Calculated properties

Crystal, System, Theory, Remark, Result
SiHI₂/Si-terminated TaSi₂(10-12) with an Br precoverage of 7.9 nm⁻², simulation cell of 1.53 nm² in the surface plane, rev-vdW-DF2, the surface itself rearranges; the layer has a lower arrangement that the search missed; may include a further rebuilding of the surface, shortest bond from adsorbate Si to surface Si 2.39 Å; longest I-Si bond length within the adsorbate 2.50 Å; Si-H bond length within the adsorbate 1.49 Å
SiH₂CH₃/Si-terminated NbSi₂(10-12) with an F precoverage of 16.3 nm⁻², simulation cell of 1.53 nm² in the surface plane, rev-vdW-DF2, "the surface itself rearranges; the layer rearranges into a higher form than its reference, and a lower one may exist; the layer has a lower arrangement that the search missed; may include a further rebuilding of the surface", shortest bond from adsorbate Si to surface Si 2.45 Å; longest C-H bond length within the adsorbate 1.10 Å; C-Si bond length within the adsorbate 1.87 Å; Si-H bond length within the adsorbate 1.49 Å
SiH₂CH₃ on the Ni/Si-terminated (111) surface of NiSi at an initial CH₃ coverage of 5.2 nm⁻², simulation cell of 1.16 nm² in the surface plane, rev-vdW-DF2, -, shortest bond from adsorbate Si to surface Si 2.33 Å; shortest bond from adsorbate Si to surface Ni 2.35 Å; shortest bond from adsorbate H to surface Ni 1.61 Å; C-H bond length within the adsorbate 1.10 Å; C-Si bond length within the adsorbate 1.89 Å; longest Si-H bond length within the adsorbate 1.62 Å
"SiH₂CH₃ on MnP-type RhSi(011) (axes b < a < c), Si termination, precovered with 12.6 Si per nm²", simulation cell of 1.58 nm² in the surface plane, rev-vdW-DF2, the search may have missed a lower arrangement of the layer, shortest bond from adsorbate Si to surface Si 2.36 Å; C-H bond length within the adsorbate 1.10 Å; C-Si bond length within the adsorbate 1.88 Å; Si-H bond length within the adsorbate 1.50 Å